ωB97X-D3(BJ) gives gaseous Rh(OOH)(PF3)2 a total dipole moment of 2.00 D.